Task: estimate the DFT-LDA result for a silver-on-copper substitution in ZrRhCuSi2 (I-4m2) (1 in 5).
Answer: density of electronic states g(E) within roughly 0.4 eV on either side of the Fermi level 0.491 states/eV per atom

Task: estimate the r²SCAN result for Y6AgAuZn4 (I4/mmm).
Answer: formation enthalpy -0.5 eV per atom